Calculated properties

* ordered Sn0.5Ge0.5Se2, isolated sheet, -1.2% biaxial strain in its plane: HSEsol (remark: doubtful: the step to a band edge, which was taken from another method's bands, may not hold here) ionization potential 6.16 eV
* CdInAlS4, isolated sheet: HSE06@PBE (remark: doubtful) ionization potential 5.98 eV